With DD-PBE0 on HSE06 geometries, we obtain for a Ti-for-Hf substitution (Ti_Hf) in zircon-type hafnium(IV) silicate (charge +1, spin 1/2, about C1 symmetry, nucleus: Si with 4 O at 1.61 to 1.67 Å, 1.67 Å from the atom with the most spin) (remark: the isotropic part lacks core polarization) a ²⁹Si isotropic hyperfine coupling constant of 24.8 MHz and an axial component b of the ²⁹Si hyperfine tensor (A∥ = a + 2b) of -0.84 MHz.
With r²SCAN on HSE06 geometries, we obtain for Au on Si's site next to interstitial Li in diamond cubic Si (Fd-3m) (charge +1, spin 3/2, about C3v symmetry, nucleus: Si with 4 Si at 2.34 to 2.35 Å, 6.08 Å from the atom with the most spin, mean of 3 alike) (remark: the ground state is unsure; the isotropic part lacks core polarization) a ²⁹Si isotropic hyperfine coupling constant of -5.13 MHz and an axial component b of the ²⁹Si hyperfine tensor (A∥ = a + 2b) of -1.48 MHz.
With HSE06, we obtain for a N-for-O substitution (N_O) in zircon (ZrSiO4) (charge +2, spin 1/2, about C1 symmetry, nucleus: Si with 3 O at 1.59 to 1.60 Å and 1 N at 1.83 Å, 1.83 Å from the atom with the most spin) (remark: a lower, rearranged state exists; the isotropic part lacks core polarization) a ²⁹Si isotropic hyperfine coupling constant of 22.3 MHz and an axial component b of the ²⁹Si hyperfine tensor (A∥ = a + 2b) of 0.12 MHz.
Calculations on the S–Be complex (S_C–Be_Si) in 4H-carborundum (4H polytype, charge +1, spin 1/2, on the hexagonal site of Si and the quasi-cubic site of C, about C1 symmetry, nucleus: Si with 4 C at 1.87 to 1.89 Å, 1.87 Å from the atom with the most spin, the higher in isotropic coupling's size of 2 such) with PBEsol on HSE06 geometries (remark: the isotropic part lacks core polarization) yield a ²⁹Si isotropic hyperfine coupling constant of 13.2 MHz and an axial component b of the ²⁹Si hyperfine tensor (A∥ = a + 2b) of -0.64 MHz.
With DD-PBE0 on HSE06 geometries, we obtain for an Y-for-Si substitution (Y_Si) in zinc blende SiGe (F-43m) (an ordered alloy, charge 0, spin 1/2, about Cs symmetry, nucleus: Si with 4 Ge at 2.39 to 2.42 Å and 1 Y at 3.33 Å, 2.39 Å from the atom with the most spin) (remark: sensitive to the k-mesh; the isotropic part lacks core polarization) a ²⁹Si isotropic hyperfine coupling constant of -16.0 MHz and an axial component b of the ²⁹Si hyperfine tensor (A∥ = a + 2b) of -1.91 MHz.
Calculations on the Zr–C complex (Zr_Si–C_Si) in quartz (silicon(IV) oxide) (P3_221) (charge -1, spin 1/2, about C1 symmetry, nucleus: Si with 4 O at 1.60 to 1.62 Å, 2.54 Å from the atom with the most spin) with r²SCAN on HSE06 geometries (remark: a lower, rearranged state exists; the isotropic part lacks core polarization) yield a ²⁹Si isotropic hyperfine coupling constant of -22.2 MHz and an axial component b of the ²⁹Si hyperfine tensor (A∥ = a + 2b) of -2.09 MHz.
Calculations on a Pd-for-Si substitution (Pd_Si) in beta-trisilicon tetranitride (P6_3/m) (charge 0, spin 1, about C1 symmetry, nucleus: Si with 4 N at 1.69 to 1.74 Å, 3.1 Å from the atom with the most spin) with PBEsol on HSE06 geometries (remark: the ground state is unsure; the isotropic part lacks core polarization) yield a ²⁹Si isotropic hyperfine coupling constant of -4.80 MHz and an axial component b of the ²⁹Si hyperfine tensor (A∥ = a + 2b) of -0.72 MHz.
With DD-PBE0 on HSE06 geometries, we obtain for a Cr-for-Si substitution (Cr_Si) in disilicon dinitride oxide (Cmc2_1) (charge -2, spin 2, about C1 symmetry, nucleus: Si with 1 O at 1.63 Å and 3 N at 1.64 to 1.74 Å, 3.04 Å from the atom with the most spin) (remark: the isotropic part lacks core polarization) a ²⁹Si isotropic hyperfine coupling constant of -7.85 MHz and an axial component b of the ²⁹Si hyperfine tensor (A∥ = a + 2b) of -0.61 MHz.